DFT results

1. Sr2IrSn2 [C2/m]: DFT-r2SCAN G 23.7 GPa, Young's modulus (Y) 61.7 GPa, Poisson ratio 0.30, ρ 7.02 g/cm^3, modulus of hydrostatic compression 50.6 GPa, universal anisotropy index (5G_V/G_R + K_V/K_R − 6) 0.34
2. europium dysprosium copper sulfide (EuDyCuS3) [Pnma]: DFT-r2SCAN G 37.1 GPa, Young's modulus (Y) 92.6 GPa, Poisson ratio 0.25, ρ 6.18 g/cm^3, modulus of hydrostatic compression 60.6 GPa, universal anisotropy index (5G_V/G_R + K_V/K_R − 6) 0.49
3. intermetallic Pd2AgAl8 [C2/m]: DFT-r2SCAN G 56.6 GPa, Young's modulus (Y) 145 GPa, Poisson ratio 0.28, ρ 5.06 g/cm^3, modulus of hydrostatic compression 111 GPa, universal anisotropy index (5G_V/G_R + K_V/K_R − 6) 0.23
4. C9H7BrO2 [P1]: r2SCAN+rVV10 G 5.4 GPa, Young's modulus (Y) 14.4 GPa, Poisson ratio 0.33, ρ 2.00 g/cm^3, modulus of hydrostatic compression 13.7 GPa, universal anisotropy index (5G_V/G_R + K_V/K_R − 6) 9.2